crystal; case; functional; remark; result
amorphous Al2O3 with 7.2 OH per nm²; "reaction O-H* + Mo(NMe2)4 → O-Mo(NMe2)3* + HNMe2 (Mo(NMe2)4 = tetrakis(dimethylamido)molybdenum) at a full inhibitor layer of bis(dimethylamino)dimethylsilane (bound by SiMe2(NMe2)2 + H* → SiC4H12N* + C2H7N; 1.8 per nm²), less one molecule per cell,, 1.11 nm² cell"; rev-vdW-DF2//r2SCAN+rVV10; "not checked against measurements; an unconfirmed saddle; one patch of a glass that a learned potential made; the slab has a lower form"; "transition-state energy referenced to the reactants at infinite separation -0.53 eV; shift of the transition-state energy by the inhibitor, inhibited less uninhibited surface, each at its best site 0.36 eV"
Mo(110)-(2×1)-O (0.5 ML, threefold hollow sites); "reaction Hf(NMe2)4 → C8H23HfN4* + H* (by C-H scission, on the surface's metal atoms; Hf(NMe2)4 = tetrakis(dimethylamido)hafnium), 1.12 nm² supercell"; r2SCAN+rVV10; "this method missed its lab check on barriers; a lower path may exist; crowded by its periodic images; other bonds change too"; transition-state energy referenced to the reactants at infinite separation -2.55 eV
bare tungsten(110); "reaction Mo(CO)6 → Mo(CO)5* + CO* at a full inhibitor layer of butanal (bound by butanal → C4H7O* + ½ H2; 4.0 per nm²), 1.48 nm² supercell"; optB88-vdW//r2SCAN+rVV10; "not checked against measurements; from a constrained structure, not a true saddle; the inhibitors move aside, over an unknown barrier"; "transition-state energy referenced to the reactants at infinite separation 0.86 eV; activation barrier from the adsorbed state 1.39 eV; shift of the transition-state energy by the inhibitor, inhibited less uninhibited surface, each at its best site 5.37 eV"
amorphous SiO2 with 4.1 OH per nm²; "reaction O-[C3H9Si]* + MoCl5 → O-MoCl4* + [C3H9Si]Cl at a full inhibitor layer of (dimethylamino)trimethylsilane (bound by SiMe3(NMe2) + H* → SiC3H9* + C2H7N; 2.8 per nm²), 1.45 nm² cell"; HSE06-D3(BJ)//r2SCAN+rVV10; "not checked against measurements; one patch of a glass that a learned potential made; the slab has a lower form"; "transition-state energy referenced to the reactants at infinite separation 1.01 eV; activation barrier from the adsorbed state 1.74 eV; reaction energy to the adsorbed products, relative to the separated reactants -0.31 eV; ΔEr for non-interacting reactants going to non-interacting products 0.00 eV"
H/Si(100)-(2×1) at one H per dimer atom; "reaction [C4H9O3P]H* + MoCl5 → [C4H9O3P]MoCl4* + HCl at a full inhibitor layer of butylphosphonic acid (bound by BuPO3H2 + H* → PC4H10O3* + H2; 5.1 per nm²), less one molecule per cell,, 1.18 nm² supercell"; rev-vdW-DF2//r2SCAN+rVV10; "not checked against measurements; from a constrained structure, not a true saddle; the true top may be higher"; "transition-state energy referenced to the reactants at infinite separation 0.27 eV; activation barrier from the adsorbed state 0.90 eV"
clean TiN (100) facet; "reaction [C2H3O2]* + Ru(EtCp)(dmpd) → dmpd* + [C2H3O2]Ru(EtCp)* (Ru(EtCp)(dmpd) = (2,4-dimethylpentadienyl)(ethylcyclopentadienyl)ruthenium) at a full inhibitor layer of acetic acid (bound by AcOH → C2H3O2* + ½ H2; 5.6 per nm²), 1.78 nm² supercell"; rev-vdW-DF2//r2SCAN+rVV10; "not checked against measurements; from a constrained structure, not a true saddle"; transition-state energy referenced to the reactants at infinite separation 5.38 eV
bare ruthenium(0001); "reaction Ru(cymene)(chd) → C16H21Ru* + H* (by C-H scission; Ru(cymene)(chd) = (1,3-cyclohexadiene)(p-cymene)ruthenium) at a full inhibitor layer of bis(dimethylamino)dimethylsilane (bound by SiMe2(NMe2)2 → SiC6H17N2* + ½ H2; 1.9 per nm²), 1.57 nm² supercell"; optB88-vdW//r2SCAN+rVV10; "not checked against measurements; an unconfirmed saddle; the inhibitors move aside, over an unknown barrier"; "transition-state energy referenced to the reactants at infinite separation 1.35 eV; activation barrier from the adsorbed state 2.31 eV; shift of the transition-state energy by the inhibitor, inhibited less uninhibited surface, each at its best site 3.09 eV"
hydroxylated monoclinic ZrO2(-111), with 4.5 bridging OH per nm²; "reaction O-[C3H9Si]* + Zr(NMe2)4 → O-Zr(NMe2)3* + [C3H9Si]NMe2 (Zr(NMe2)4 = tetrakis(dimethylamido)zirconium) at a full inhibitor layer of (dimethylamino)trimethylsilane (bound by SiMe3(NMe2) + H* → SiC3H9* + C2H7N; 3.0 per nm²), 1.33 nm² cell"; rev-vdW-DF2//r2SCAN+rVV10; "not checked against measurements; a higher saddle may lie on the way; from a constrained structure, not a true saddle"; "transition-state energy referenced to the reactants at infinite separation 3.07 eV; activation barrier from the adsorbed state 3.70 eV"
a-HfO2 with an OH site density of 6.7 sites/nm²; "reaction HfCl4 → HfCl3* + Cl* at a full inhibitor layer of HCOOH (bound by HCOOH + OH* → CHO2* + H2O; 6.7 per nm²), less one molecule per cell,, 1.19 nm² supercell"; rev-vdW-DF2//r2SCAN+rVV10; "not checked against measurements; from a constrained structure, not a true saddle; one patch of a glass that a learned potential made"; "transition-state energy referenced to the reactants at infinite separation 0.00 eV; activation barrier from the adsorbed state 1.08 eV; shift of the transition-state energy by the inhibitor, inhibited less uninhibited surface, each at its best site 1.76 eV"
bare copper(111); "reaction HfCp(NMe2)3 → C11H22HfN3* + H* (by C-H scission; HfCp(NMe2)3 = (cyclopentadienyl)tris(dimethylamido)hafnium) at a full inhibitor layer of hexanethiol (bound by HexSH → C6H13S* + ½ H2; 6.1 per nm²), 1.48 nm² supercell"; optB88-vdW//r2SCAN+rVV10; "not checked against measurements; a surface atom is drawn up, over an unknown barrier; from a constrained structure, not a true saddle; its electronic state is in doubt"; "transition-state energy referenced to the reactants at infinite separation 3.97 eV; activation barrier from the adsorbed state 4.63 eV; shift of the transition-state energy by the inhibitor, inhibited less uninhibited surface, each at its best site 4.50 eV"
amorphous Si2N2O; reaction Si-N + H2O → Si-OH + H-N of one molecule with one Si-N bond, at one 1.75 Å bond picked as typical, with the attacked Si bonded to 1 O and 3 N, and the leaving N to 3 Si at angles of 87° and 134° to the bond; PBE0-D3(BJ) on r2SCAN+rVV10 geometries; "barely checked against measurements; a learned potential made the glass; probably about 0.2 eV too low, to judge by coupled cluster on molecules; the attacked bond doesn't fully break"; ΔE‡ (relative to the separated gas molecule and glass) 2.55 eV
a-TiO2 with an OH site density of 4.1 sites/nm²; "reaction Ru(tmm)(CO)3 → Ru(tmm)(CO)2* + CO (Ru(tmm)(CO)3 = tricarbonyl(trimethylenemethane)ruthenium) at a full inhibitor layer of bis(dimethylamino)dimethylsilane (bound by SiMe2(NMe2)2 + H* → SiC4H12N* + C2H7N; 2.0 per nm²), 1.46 nm² supercell"; r2SCAN+rVV10; "not checked against measurements; one patch of a glass that a learned potential made"; "transition-state energy referenced to the reactants at infinite separation 1.28 eV; activation barrier from the adsorbed state 1.90 eV; shift of the transition-state energy by the inhibitor, inhibited less uninhibited surface, each at its best site 0.30 eV; reaction energy to the adsorbed products, relative to the separated reactants 1.03 eV; ΔEr for non-interacting reactants going to non-interacting products 1.34 eV"
amorphous Si3N4 with 4.3 NH2 and 4.3 NH per 100 Å² of surface; "reaction Ru(dmbd)(CO)3 → RuC9H10O3(NH2)* (in which the surface's Si-N bond parts, with what it took from the surface in brackets; Ru(dmbd)(CO)3 = tricarbonyl(2,3-dimethylbutadiene)ruthenium) at a full inhibitor layer of acetylacetone (enol) (bound by Hacac + NH2* → C5H7O2* + NH3; 3.4 per nm²), less one molecule per cell,, 1.16 nm² supercell"; optB88-vdW//r2SCAN+rVV10; "not checked against measurements; its edge-sharing tetrahedra may be unusually reactive; one patch of a glass that a learned potential made; the slab has a lower form"; "transition-state energy referenced to the reactants at infinite separation 0.75 eV; activation barrier from the adsorbed state 1.83 eV; shift of the transition-state energy by the inhibitor, inhibited less uninhibited surface, each at its best site -0.10 eV; reaction energy to the adsorbed products, relative to the separated reactants 0.34 eV"
amorphous organosilicate dielectric (SiCOH) containing one -CH3 group per silicon atom (simulated as Si22C22O33H66); reaction Si-CH3 + H2O → Si-OH + CH4 of one molecule with one Si-CH3 bond, for one 1.83 Å Si–C bond selected for low product energy, attacked Si coordinated by 3 O and 1 C, leaving C by 3 H and 1 Si, at 108°, 111° and 113° to the breaking bond; rev-vdW-DF2 on r2SCAN+rVV10 geometries; "barely checked against measurements; the glass is a bond-switching model; probably about 0.2 eV too low, to judge by coupled cluster on molecules"; "ΔE‡ (relative to the separated gas molecule and glass) 1.91 eV; ETS − E(lowest state of the molecule beside the bond) 1.89 eV"
Si4O5N2 glass; reaction Si-N + H2O → Si-OH + H-N of one molecule with one Si-N bond, one reaction site chosen for its low-lying saddle point, scissile bond 1.75 Å, target Si with a first shell of 2 O and 2 N, leaving N shared by 3 Si at 115° and 129° to the scissile bond; r2SCAN+rVV10; "barely checked against measurements; a learned potential made the glass; probably about 0.2 eV too low, to judge by coupled cluster on molecules; the attacked bond doesn't fully break"; "ΔE‡ (relative to the separated gas molecule and glass) -0.03 eV; ETS − E(lowest state of the molecule beside the bond) 0.60 eV"
carbon-doped oxide (SiCOH) with one CH3 for every three Si (amorphous Si30C10O55H30 model); reaction Si-O + HF → Si-F + H-O of one molecule with one Si-O bond, mean value for 3 representative bonds; rev-vdW-DF2 on r2SCAN+rVV10 geometries; "barely checked against measurements; the glass is a bond-switching model; probably about 0.2 eV too low, to judge by coupled cluster on molecules; at some sites a higher saddle may lie on the way"; "ΔE‡ (relative to the separated gas molecule and glass) 0.98 eV; ETS − E(lowest state of the molecule beside the bond) 1.38 eV"
a-Ta2O5 with an OH site density of 4.7 sites/nm²; reaction MoF6 → MoF5* + F* (with one of the surface's O pulled off it and onto the Mo in the product's settled form), 1.27 nm² supercell; rev-vdW-DF2//r2SCAN+rVV10; "r2SCAN+rVV10 missed its lab check on barriers; one patch of a glass that a learned potential made; the slab has a lower form"; transition-state energy referenced to the reactants at infinite separation -0.72 eV
amorphous SiCN:H with a hydrogen content of 39 at.% (simulation cell Si36N22C28H54); reaction Si-H + HBr → Si-Br + H2 of one molecule with one Si-H bond, mean value for 3 representative bonds; r2SCAN on r2SCAN+rVV10 geometries; "barely checked against measurements; the glass is a bond-switching model; probably about 0.2 eV too low, to judge by coupled cluster on molecules"; "ΔE‡ (relative to the separated gas molecule and glass) 1.17 eV; ETS − E(lowest state of the molecule beside the bond) 1.36 eV"
bare cobalt(0001); "reaction Ru(EtCp)(NC4H4) → C11H12NRu* + H* (by C-H scission; Ru(EtCp)(NC4H4) = (ethylcyclopentadienyl)(pyrrolyl)ruthenium), 0.84 nm² supercell"; rev-vdW-DF2//r2SCAN+rVV10; "r2SCAN+rVV10 missed its lab check on barriers; a higher saddle may lie on the way; crowded by its periodic images"; transition-state energy referenced to the reactants at infinite separation -1.46 eV
Al2SiO5 glass; reaction Al-O + H2O → Al-OH + H-O of one molecule with one Al-O bond, for one 1.92 Å Al–O bond chosen for its low-energy transition state, attacked Al coordinated by 5 O, leaving O by 3 Al, Al–O–Al angles 124° and 127° to that bond; PBE0-D3(BJ) on r2SCAN+rVV10 geometries; "barely checked against measurements; a learned potential made the glass; probably about 0.2 eV too low, to judge by coupled cluster on molecules; the search is unsure in glasses with a metal; a higher saddle may lie on the way"; "ΔE‡ (relative to the separated gas molecule and glass) -1.13 eV; ETS − E(lowest state of the molecule beside the bond) 0.50 eV"
a-C:H with a hydrogen content of 36 at.% (simulation cell C96H54); reaction C=C + HF → C(F)-CH of one molecule with one C=C bond, at one 1.35 Å bond picked for a low transition state, with the attacked C bonded to 3 C, and the double bond's other C to 3 C at angles of 109° and 115° to the bond; r2SCAN+rVV10; "barely checked against measurements; the glass is a bond-switching model; probably about 0.2 eV too low, to judge by coupled cluster on molecules"; "ΔE‡ (relative to the separated gas molecule and glass) 0.60 eV; ETS − E(lowest state of the molecule beside the bond) 1.04 eV"
bare platinum(111); reaction MoO2Br2 → MoO2Br* + Br*, 1.07 nm² supercell; optB88-vdW//r2SCAN+rVV10; "r2SCAN+rVV10 missed its lab check on barriers; its electronic state is in doubt"; transition-state energy referenced to the reactants at infinite separation -0.80 eV